| Crystal | Symmetry | Functional | Result |
|---|---|---|---|
| cubic SnTiF6 | Fm-3m | r²SCAN | volume 19.4 Å³ per atom |
| ZrGeSb | P4/nmm | PBEsol | formation enthalpy -0.68 eV/atom |